Computed values

MEAM (force field) predicts that CrCo₃ in #194 has a volume of 11.1 Å³/atom.
r2SCAN+D3(BJ) predicts that tin replacing molybdenum in 2H-molybdenum diselenide (1 in 8) has a lattice constant a of 3.380 Å, a lattice constant c of 12.90 Å, a mean distance from the doped site to its 6 nearest neighbours of 2.664 Å and a change in volume per atom of 3.955 %.
BEEF-vdW gives barium replacing tantalum in WC-type tantalum nitride (1 in 18) (remark: doubtful: it includes the strain energy of another functional's geometry) a substitution energy of 7.61 eV.
PBEsol+SOC gives the (101̄0) face of AuCoS₂ in #166 (4.8 Å film) a largest spin moment on one atom of 0.843 μB and a largest orbital moment on one atom, in size of 0.035 μB.
SevenNet-0 (machine-learned potential) predicts that Pd₃NiSb₈ in #148 has a lowest optical phonon at the zone centre (negative if imaginary) of 24.02 cm⁻¹.
hybrid DFT (HSE06) predicts that BeZn₃HgTe₅ in #1 has a mean distance from Hg to its 4 nearest neighbours of 2.819 Å.
DFT (r2SCAN) predicts that Hf₃Au₅ in #123 has a density of states within about 0.4 eV of the Fermi level of 0.486 states/eV per atom.
N12 gives the (010) surface of Mg2C3 in C2/m (7.0 Å film) an electron affinity of 2.23 eV.
vdW-DF3-opt2 gives Hf2PtSe4Te2 in Cm a volume of 25.3 Å³/atom.
DFT-PBEsol gives CrFe17Ge6 in C2 a lattice constant a of 9.694 Å, a lattice constant b of 8.778 Å and a lattice constant c of 6.531 Å.
optB88-vdW predicts that a (101̄0)-oriented slab of Mg₅Cu (about 9 Å thick ({11-20} on the underlying hexagonal axes), with Ag for the outermost Mg) has a density of states within about 0.2 eV of the Fermi level of 0.352 states/eV per atom.
DFT-PBEsol predicts that Sc₃SbTe₂ in #15 has a density of states within about 0.4 eV of the Fermi level of 0.607 states/eV per atom.
optB88-vdW predicts that a (10-10) film of Mn2Fe3Al4 (about 14 Å thick (on the ordered crystal's own axes), with In for the outermost Al) has a net moment of 0.97 μB/atom.
r2SCAN+D3(BJ) gives Nb₂IrS₆ in #12 a mean spacing of the layers of 6.000 Å.
DFT (r2SCAN) predicts that the (010) face of CdHg₂Te₃ in #9 (6.9 Å film) has a mean distance to the nearest neighbour of 2.794 Å, a distance between the film's outermost nuclei of 5.031 Å and a shortest distance between two atoms of 2.787 Å.
optB88-vdW gives gallium replacing arsenic in Pd₇InSb₂As₂ in #12 (1 in 8) a density of states within about 0.4 eV of the Fermi level of 0.387 states/eV per atom.
DFT (r2SCAN) gives a neutral Ga vacancy (site 5 of 5) in InGa5As5Sb in Pm (24-atom cell) a mean outward shift of the defect site's first shell of neighbours of -0.257 Å and a largest shift of a host atom of 0.381 Å.
DFT (LDA) predicts that Ge2N2O in Cmc21 has a computed band gap of 2.86 eV.
rVV10 gives cobalt replacing mercury in mercuric oxide (HgO) in #154 (1 in 12) a substitution energy of -0.36 eV.
hybrid DFT (HSE06) predicts that Pb₅CdSe₃Te₃ in #156 has a computed widest gap near the Fermi level of 0.988 eV and a computed gap between filled and empty levels of 0.988 eV.
HISS gives a neutral zinc vacancy (next to 2 Mo and 8 Zn) in Mo₂Zn₉Al₃ in #164 (42-atom cell) a density of states within about 0.4 eV of the Fermi level of 0.172 states/eV per atom.
hybrid DFT (HSE06) predicts that bismuth replacing selenium (site 7 of 7) in a sheet of ordered SnS₀.₂₅Se₁.₇₅ (1 in 21) (remark: doubtful) has a work function of 5.57 eV.
DFT-PBEsol gives Ca₄Zn₃Sn in #166 a density of states within about 0.4 eV of the Fermi level of 0.596 states/eV per atom.
rev-vdW-DF2 gives Pt₅Al in #123 (remark: doubtful: it includes the strain energy of another functional's geometry) an energy of formation of -0.37 eV/atom.
DFT (r2SCAN) predicts that zirconium replacing titanium (4-fold site) in Ti₈C₅ in #166 (3.12% Zr) has a density of states within about 0.4 eV of the Fermi level of 0.473 states/eV per atom.
DFT (LDA) gives the (100) face of In₃Al₂PAs₄ in #44 (4.1 Å film) an electron affinity of 3.74 eV.
DFT-PBEsol predicts that indium replacing lead in Ag₅Pb₂O₆ in #162 (1 in 4) has a density of states within about 0.4 eV of the Fermi level of 0.077 states/eV per atom.
hybrid DFT (HSE06) gives palladium replacing tantalum in Ba₂LaTaO₆ in #148 (1 in 4) a computed widest gap near the Fermi level of 2.397 eV, a net spin moment of the cell of 1 μB and a largest spin moment on one atom of 0.442 μB.
hybrid DFT (HSE06) predicts that a neutral gallium vacancy (site 5 of 5) in InGa₅N₅Sb in #156 (36-atom cell, from the pure elements) (remark: doubtful: it includes the strain energy of another functional's geometry) has a defect formation energy of 6.19 eV.
DFT (r2SCAN) predicts that the (112̄0) face of EuPdP in #194 (4.1 Å film) has a spin polarisation near the Fermi level of 52.83 % and a largest spin moment on one atom of 6.760 μB.
rev-vdW-DF2 gives Sc2Pd3Al in P-3m1 a density of states within about 0.4 eV of the Fermi level of 0.579 states/eV per atom.
DFT-PBEsol gives Pd₃In in #59 a bulk modulus of 173 GPa.